{"formula": "alpha-boron oxide", "case": "uniaxial strain ∥ [0001]: +3%", "xc": "LDA", "me* [m_e]": 1.58}
{"formula": "Cs4Rb4ZnHgBi4", "sg": "C2/m", "case": "at 0.5 GPa", "xc": "GGA-PBEsol", "me* [m_e]": 0.23}
{"formula": "C6H8O4", "sg": "P1, #1", "case": "P = 4 GPa", "xc": "r²SCAN+rVV10", "remark": "doubtful", "me* [m_e]": 2.33}
{"formula": "ordered Ge0.75Si0.25", "sg": "C2/m, #12", "xc": "r²SCAN", "remark": "doubtful", "me* [m_e]": 0.23}
{"formula": "Sn2HfS6", "case": "2D slab", "xc": "GGA-PBEsol", "me* [m_e]": 0.56}
{"formula": "AlGaZnS4", "sg": "I-4, #82", "case": "+2.4% isotropic strain within the (001) plane", "xc": "r²SCAN+rVV10", "me* [m_e]": 0.26}
{"formula": "ordered Si0.2Ge0.8", "sg": "R-3m, #166", "case": "P = 1.5 GPa", "xc": "GGA-PBEsol", "remark": "doubtful: the gap is so narrow that the bands may be inverted", "me* [m_e]": 0.04}
{"formula": "hexagonal lithium iodate", "case": "uniaxial strain ∥ [0001]: +1%", "xc": "LDA", "me* [m_e]": 0.59}
{"formula": "TiSiC2", "sg": "P6_3mc, #186", "case": "uniaxial strain ∥ [11-20]: -0.75%", "xc": "GGA-PBEsol", "remark": "doubtful", "me* [m_e]": 0.65}
{"formula": "Rb2AuRhF6", "sg": "Fm-3m", "case": "on the lattice of Rb2AgRhF6", "xc": "r²SCAN", "me* [m_e]": 0.70}
{"formula": "Li2HgSiSTe3", "sg": "Cm", "xc": "HSE", "remark": "doubtful", "me* [m_e]": 0.18}
{"formula": "NaMg4PAs2", "sg": "P4/mmm", "xc": "OFR2", "me* [m_e]": 0.40}